compound; theory; remark; result
Ti(N(CH3)2)2Cl2 + AlI2 → Ti(N(CH3)2)2Cl + AlClI2 (all species adsorbed on γ-TiAl(110), Al termination); harmonic transition-state theory on optB88-vdW//rev-vdW-DF2; "the same calculation in rev-vdW-DF2 missed its lab check on barriers; a lower minimum lies just before the saddle"; "log10(k_f/s⁻¹) at 200 °C, per site at unit coverages 9.0; log10(k_f/s⁻¹) at 300 °C, per site at unit coverages 9.8; log10(k_f/s⁻¹) at 400 °C, per site at unit coverages 10.3"
BF + Br channel of gas-phase BFBr dissociation; B2GP-PLYP-D3(BJ)//ωB97X-D3(BJ); not checked against measurements; bond strength (BDE, 0 K) 2.12 eV